First-principles data

| crystal | space group | case | method | remark | result |
|---|---|---|---|---|---|
| gas-phase ligand exchange Ru(Me-amd)2(CO)2 + AlH3 → RuH(Me-amd)(CO)2 + AlH2(Me-amd) | - | Me-amd: N,N'-dimethylacetamidinate | PBE0-D3(BJ)//ωB97X-D3(BJ) (ωB97X-V for some structures) | not checked against measurements | reaction enthalpy at 298 K -135.9 kJ/mol |
| tetragonal TiPbO3 | P4mm | interstitial C | r2SCAN with HSE06 band edges | a lower state may be missing; such peaks were too low in GaN | emission peak if radiative (hole capture at charge 0) 0.81 eV |
| amorphous In-Ga-Zn-O (In:Ga:Zn = 4:1:1) | - | O atom (bonded to 1 In and 2 Ga; 3.38 Å from the defect) at interstitial H (charge -1; as a hydroxyl; nearest metals In at 2.6 Å, In at 2.6 Å, Zn at 2.7 Å, In at 2.8 Å and In at 2.8 Å) | LAK on r2SCAN geometries | such values missed their lab check; a learned potential made the glass; metals trap two of the electrons, and in HSE06 such forms are almost never as stable as charge +1 | quadrupole coupling C_Q of ¹⁷O 4.76 MHz |
| Sn at the Σ = 5 (310)[001] symmetric tilt grain boundary in bcc Mo | - | substituting for Mo, 6.37 solute atoms per nm² | r2SCAN + Landauer transport | this method missed its lab check on pure metals' clean boundaries; the solute changed the boundary's structure; may not be converged | specific resistance added to the clean boundary's 0.441 fΩ m²; specific resistance 1.11 fΩ m²; mean electron reflection probability 57.6 %; Landauer conductance per area 0.5197 ×10¹⁵ S/m² |